DFT results

Mo2Ru3Co (space group Cm), +1.6% uniaxial strain along [010] / DFT (PBE) / a-axis lattice constant: 9.766 angstrom / b lattice parameter: 2.788 angstrom / unit cell dimension c: 6.372 angstrom / mass per unit volume: 10.95 g/cm^3 / average distance from each atom to its closest neighbor: 2.628 angstrom / minimum distance from Co to its nearest neighbors: 2.615 angstrom
TaAlB4 (space group Pmmm) / MACE-MPA-0 (machine-learned potential) / bulk elastic modulus: 278 GPa
anatase HfO₂ / DFT (PBE) / mass per unit volume: 8.135 g/cm^3 / average distance from each atom to its closest neighbor: 2.075 angstrom / a-axis lattice constant: 4.022 angstrom / unit cell dimension c: 10.62 angstrom / Hf-site bond length averaged over the 6 nearest neighbours: 2.098 angstrom; vs measured: HfO2 (tetragonal, P42/nmc): density 10.01 g/cm³ (high-temperature phase)
Ga₃PAs₂ (space group Cm, monoclinic) / PET-OMat-S (machine-learned potential) / cell volume per atom: 22.8 Å³ per atom